r2SCAN + Boltzmann transport (3- and 4-phonon and isotope scattering) predicts that corundum (alumina) (300 K, relaxation-time approximation) has a mean free path below which phonons carry 10% of the heat of 6.5 nm, a mean free path below which phonons carry 50% of the heat of 54 nm and a mean free path below which phonons carry 90% of the heat of 660 nm. PBEsol (partly with r2SCAN force constants) + Boltzmann transport (3- and 4-phonon and isotope scattering) predicts that zinc-blende indium arsenide (300 K, relaxation-time approximation) (remark: the host's gap nearly or wholly closes in this functional) has a mean free path below which phonons carry 10% of the heat of 21 nm, a mean free path below which phonons carry 50% of the heat of 340 nm and a mean free path below which phonons carry 90% of the heat of 2600 nm. HSE06 (partly with r2SCAN force constants) + Boltzmann transport (3- and 4-phonon and isotope scattering) gives 4H-silicon carbide (4H polytype, 300 K, relaxation-time approximation) a mean free path below which phonons carry 10% of the heat of 82 nm, a mean free path below which phonons carry 50% of the heat of 960 nm and a mean free path below which phonons carry 90% of the heat of 9500 nm. r2SCAN + Boltzmann transport (3- and 4-phonon and isotope scattering) predicts that zinc-blende AlAs (space group F-43m) (300 K, relaxation-time approximation) has a mean free path below which phonons carry 10% of the heat of 76 nm, a mean free path below which phonons carry 50% of the heat of 360 nm and a mean free path below which phonons carry 90% of the heat of 1700 nm.